B3LYP-D4/C-PCM run on the fourth transition state in the aqueous cleavage of the Si-O bond of SiF3-OSiH3 (a cluster model of SiO2) by HCl, 3 further explicit waters, etchant at 1 mol/L, its parts already together, associative path; at this point: Si-O breaks and H transfer finished: Si–O distance to the leaving group = 2.820 angstrom, magnitude of the imaginary wavenumber = 55 1/cm
DFT-r2SCAN run on amorphous Ga-Zn-O with Ga:Zn = 1:1, Zn atom (bonded to 5 O; 2.99 Å from the defect) at an O vacancy (charge +2; the missing O was bonded to 2 Ga and 2 Zn; nearest metals Ga at 2.5 Å, Zn at 2.6 Å, Zn at 3.0 Å, Ga at 3.1 Å and Zn at 3.1 Å) (remark: not checked against measurements; a learned potential made the glass; without the cell's charged background, about 0.2 eV higher per unit of positive charge; with the core hole its sign may differ) finished: initial-state ΔBE(Zn 1s) vs. the Zn mean in the defect-free film = 0.18 eV, change in the atom's initial-state Zn 1s binding energy on introducing the defect = 0.23 eV
DFT-r2SCAN run on interstitial B segregated to the Al3Sc(111)/WC-structured TaN(0001) interface with Ta termination of the TaN, one solute atom per 0.87 nm², with TaN strained -1.6% and -1.6% to fit a 1:4 surface-cell match at 0° rotation (remark: not checked against measurements; an idealized interface, with no sites tried inside the TaN; the host has moments that may be an artifact; the conductor would break within itself first) finished: free-surface segregation energy (interstitial, bulk Al3Sc reference, solute on the TaN fracture face, negative = binding) = -1.46 eV
RPA@PBEsol//r²SCAN+rVV10 run on atomic O on NH2/NH-covered β-Si3N4(0001) (6.0 and 6.0 per square nanometre, respectively), θ = 0.67 nm⁻² (remark: not checked against measurements; at best metastable, as a reacted form is lower in r2SCAN+rVV10) finished: adsorption energy E_ads (negative = exothermic) = -1.89 eV
LAK on r²SCAN geometries run on amorphous Ga-Zn oxide (Ga:Zn = 2:1), Ga atom (bonded to 5 O; 3.89 Å from the defect) at an O vacancy holding one H (charge -1; as H on metal; the missing O was bonded to 3 Ga; nearest metals Ga at 1.9 Å, Ga at 1.9 Å, Ga at 2.3 Å, Zn at 3.2 Å and Ga at 3.3 Å) (remark: such values missed their lab check; a learned potential made the glass; metals trap two of the electrons, and in HSE06 such forms are almost never as stable as charge +1) finished: ⁷¹Ga quadrupole coupling constant (C_Q) = -17.6 MHz
r²SCAN+rVV10 on rescaled rev-vdW-DF2 geometries run on single sulfur solute atom on a substitutional site 2.1 Å below the (0001) surface of ruthenium (remark: the same calculation in rev-vdW-DF2 missed its lab check on pure metals) finished: incorporation energy of S in place of Ru (vs. gaseous H2S less H2 for S, crystalline Ru for the removed atom) = 2.00 eV, impurity segregation energy, E(this site) − E(same site type 4.2 Å deep) = -0.03 eV
r²SCAN+rVV10 on rescaled rev-vdW-DF2 geometries run on interstitial H atom in the subsurface layers of the Co/Si-terminated CoSi(100) slab, most stable subsurface site at depths of 2.15 to 4.3 Å, 1.3 H per nm² (remark: the same calculation in rev-vdW-DF2 missed its lab check on pure metals; the slab may have a lower magnetic state) finished: relative energy vs. surface H = 1.12 eV
DD-PBE0 on r²SCAN+rVV10 geometries run on anatase TiO2 supercell of 8 formula units containing 2 W substituted for Ti and 1 Ti vacancy, most stable configuration found, fully relaxed cell, P2 symmetry (remark: not checked against measurements) finished: calculated energy gap = 3.24 eV
CCSD(T)//PBE0-D3(BJ) run on gas-phase reaction Al(CH3CH(CH2)CH3)Cl2 → AlHCl2 + CH3C(CH2)CH3 (remark: the same calculation in ωB97M-V missed its lab check) finished: ΔH_298K of reaction = 110.1 kJ mol⁻¹
ωB97X-D3(BJ) run on gaseous TaCl5(SMe2)⁻, doublet, anion of: pentachloro(dimethyl sulfide)tantalum finished: stockholder (Hirshfeld) charge on Ta = 0.35 e, min. signed Hirshfeld charge on one Cl atom = -0.33 e, max. Hirshfeld charge on one Cl atom = -0.25 e, Hirshfeld charge on the dimethyl sulfide ligand = 0.10 e, Hirshfeld atomic spin population of tantalum = 0.75, lowest Hirshfeld atomic spin density among the Cl atoms = 0.00
DFT-PBEsol run on dimerized Ge(100)-(2×1) slab with one Ge–OH and one Ge–H bond per dimer (all Ge–OH on the same side of the row), band of the Ge-O stretch of OH bonded to Ge (one mode per cell) at the reacting site before the step O-H* + MoO2Cl2 → O-MoO2Cl* + HCl, lateral cell size 1.3 nm² (remark: not checked against measurements) finished: absolute IR intensity A per cell (E-field perpendicular to the surface) = 30 km/mol
r²SCAN with half a core hole run on amorphous In-Ga-Zn oxide (In:Ga:Zn = 1:3:6), O atom (of a hydroxyl; neighbours Zn at 2.03 Å (which has 4 O), Zn at 2.11 Å (5 O), In at 2.28 Å (5 O); H at 1.002 Å; 1.0 Å from the defect) at interstitial H (charge +1; as a hydroxyl; nearest metals Zn at 2.4 Å, Zn at 2.5 Å, Zn at 2.7 Å, Ga at 2.9 Å and In at 2.9 Å) (remark: such values missed their lab check; a learned potential made the glass) finished: change in oxygen K-edge X-ray absorption onset energy from that of the same atom without the defect = 2.36 eV, O K-edge absorption centroid shift relative to the same atom without the defect = 1.41 eV
binary-encounter-Bethe (BEB) theory on Hartree-Fock orbitals with an ωB97M-V threshold run on gaseous n-C4H10, name: butane finished: total electron ionization (EI) cross-section maximum = 11.3 Å²
rev-vdW-DF2 run on single Ga-for-Ni substitution (site depth 4.4 Å) in Ni-terminated δ-Ni2Si(100), axes chosen so that b < a < c finished: height of the gallium atom over the uppermost atoms of the pristine surface = -4.31 angstrom, distance of Ga from the ideal lattice position = 0.26 angstrom, shortest Ga–Ni distance = 2.43 angstrom, shortest Ga–Si distance = 2.55 angstrom, q_Bader(Ga) = 0.40 e, max. host atom displacement = 0.28 angstrom
PBE0-D3(BJ)//ωB97X-D3(BJ) run on the gas-phase dissociative ionization e⁻ + GaH2(NiPr2) → GaH(NiPr2)⁺ + H + 2 e⁻ (remark: not checked against measurements) finished: reaction threshold energy from thermochemistry at 0 K = 9.17 eV
r²SCAN+rVV10 run on clean (110)-oriented NiAl surface, N atom (bonded to 2 C and Hf; one of 2 alike) of intact adsorbed Hf(NMe2)4, θ = 1.08 nm⁻² finished: nitrogen–carbon bond length = 1.45 angstrom, nitrogen–hafnium bond length = 2.03 angstrom, height z (z = 0 at the top heavy atom of the adsorbate-free surface) = 3.8 angstrom
r²SCAN with HSE06 band edges run on yttrium aluminum garnet (Y3Al5O12), B interstitial (remark: a lower state may be missing) finished: zero-phonon line for hole capture in charge state +1 = 4.24 eV, Franck–Condon shift for hole capture at charge +1 = 2.69 eV, mean phonon energy of the q → q + 1 hole-capture transition with q = +1 = 68 meV, lower bound to the Huang-Rhys S factor for hole capture at a centre in charge state +1 = 39.6, classical barrier for nonradiative hole capture in charge state +1 = 0.23 eV, free-to-bound emission linewidth at 300 K (hole capture in charge state +1) = 1.08 eV
r²SCAN+rVV10 run on fluorinated α-Al2O3(0001) with 15.3 μ-F per nm², after adsorbing 2.9 HF/nm², lateral cell area of 1.37 nm² (remark: a rebuilt layer, which a real surface needn't reach) finished: ⟨q_Bader⟩ before modification, lifted surface Al bonded to 2 added F = 2.62 e, mean Bader charge of lifted surface Al bonded to 2 F from the added atoms, after modification = 2.65 e, mean length of the intact back bonds to F, O before the modification (lifted surface Al bonded to 2 F of the added atoms) = 1.798 Å, mean length of the intact back bonds to F, O after the modification (lifted surface Al bonded to 2 F of the added atoms) = 1.831 Å
DFT-PBEsol run on Cu_5 supported on CH3-passivated Si(111), every top-layer Si atom capped by a single CH3, minimum-energy configuration found, non-reacted with the surface (remark: the same calculation in r2SCAN+rVV10 missed its lab check; an atom lies within the surface; may include a change of the surface itself; includes the cost of raising sunken adatoms to the surface; a cluster changed between flat and heaped in this method; the flat form may be barely stable, or a saddle) finished: E_b/n relative to isolated adatoms (positive = attractive) = -0.53 eV, binding energy of one atom to the rest of the adsorbed cluster, relative to an isolated adatom (positive if bound) = -0.12 eV
r²SCAN+rVV10 run on otherwise H-covered 4H-SiC(000-1), reaction SiH2Cl2(g) → SiHCl2* + H* (dissociative adsorption) at two neighbouring top atoms (bare C and bare C), 0.98 nm² cell finished: d(Si-C) of the new bond, product = 1.84 angstrom, d(H-C) of the new bond, product = 1.10 angstrom
LAK on r²SCAN geometries run on amorphous InGaZnO4 of low density (5.53 g/cm³), O atom (bonded to 1 Ga and 2 Zn; 3.72 Å from the defect) at interstitial H (charge +1; as a hydroxyl; nearest metals In at 2.6 Å, In at 2.6 Å, Zn at 2.8 Å, Ga at 3.0 Å and Ga at 3.0 Å) (remark: such values missed their lab check; a learned potential made the glass) finished: electric quadrupole coupling constant C_Q of the O-17 nucleus = 5.15 MHz
r²SCAN+rVV10 run on hydrogenated amorphous silicon, with 10% H (modelled as H12Si108), one H2 molecule, at one cell's bottleneck, in a ring of 8 Si atoms, centred 1.19 Å from the nearest atom of the undisturbed glass, closest contact H to H 1.62 Å, at the transition state (remark: a learned potential made the glass; for the intact gas, which may also react with the glass) finished: sum of the net Bader charges of the molecule's atoms = -0.11 e, internuclear distance of the molecule's bond = 0.759 angstrom, Δr_max of the host atoms = 0.74 angstrom, strain energy stored in the glass = 0.41 eV
rev-vdW-DF2//r²SCAN+rVV10 run on adsorbed SiH4 on a dried amorphous SiO2 surface having strained, exposed Si atoms and 1.4 free OH groups per nm², intact molecule, surface coverage 0.69 nm^-2 (remark: the same calculation in r2SCAN+rVV10 missed its lab check; one small patch, and a learned potential made the glass; the surface is metastable, as it has a lower form; at best metastable, as a reacted form is lower in r2SCAN+rVV10) finished: adsorption energy E_ads (negative = exothermic) = -0.23 eV
a collision-limit estimate on PBE0-D3(BJ) run on the gas-phase reaction FeCp(SiH3)(CO)2 → Fe(SiH3)(CO)2 + Cp (remark: not checked against measurements; a ground state's spin is unsure) finished: upper bound on log10(k∞/s⁻¹) at 200 °C = -23.2, upper bound on log10(k∞/s⁻¹) at 300 °C = -15.4, upper bound on log10(k∞/s⁻¹) at 400 °C = -10.0